Task: estimate the r²SCAN result for InBi$_{3}$S$_{6}$ (#36).
Answer: refractive index n$_{a}$ (E ∥ a) 3.383, index of refraction for b-polarized light 3.294 and refractive index for polarisation parallel to the c-axis 3.363

Q: What does r2SCAN and r2SCAN+rVV10 give for AlGaAg$_{2}$Se$_{4}$ (#82)?
A: The n (E ⊥ c) is 2.636 and the refractive index for polarisation parallel to the c-axis is 2.584.

Q: What does r²SCAN give for As2 Cu1 O7 Sc1 (C2, monoclinic)?
A: The refractive index n for polarisation along θ = 60° from z, φ = 180° from x is 1.925, the index of refraction for b-polarized light is 2.059 and the refractive index n for polarisation along θ = 30° from z, φ = 0° from x is 2.162.

Task: estimate the r²SCAN result for Ag$_{2}$GeS$_{3}$ (#9).
Answer: refractive index n for polarisation along θ = 81° from z, φ = 0° from x 2.635, index of refraction for b-polarized light 2.757 and refractive index n for polarisation along θ = 9° from z, φ = 180° from x 2.774

Q: What does r²SCAN give for AuLa$_{3}$GeS$_{7}$ (#173)?
A: The n (E ⊥ c) is 2.649 and the refractive index for polarisation parallel to the c-axis is 2.630.

Q: What does r²SCAN give for NbCu$_{3}$TeSe$_{3}$ (#160)?
A: The n (E ⊥ c) is 2.714 and the refractive index for polarisation parallel to the c-axis is 2.763.

Q: What does r2SCAN and r2SCAN+rVV10 give for V$_{3}$O$_{10}$As (#115)?
A: The n (E ⊥ c) is 2.392 and the refractive index for polarisation parallel to the c-axis is 1.821.

Q: What does r2SCAN and r2SCAN+rVV10 give for Zr2Se3S3 (Pm)?
A: The refractive index n for polarisation along θ = 3° from z, φ = 180° from x is 2.372, the refractive index n for polarisation along θ = 87° from z, φ = 0° from x is 2.898 and the index of refraction for b-polarized light is 3.114.